* K2NaFeO3 in No. 67: r2SCAN+U shifted to the HSE06 gap refractive index in the long-wavelength limit 1.75, ε∞ 3.06, index of refraction at 589 nm 1.80, zero-frequency electronic birefringence Δn(0) 0.028, birefringence at 589 nm 0.030, Abbe coefficient 21
* Sc2Ni2Ga in No. 65: DFT-r2SCAN Re εr at 633 nm wavelength -4.1, ε″(633 nm) 16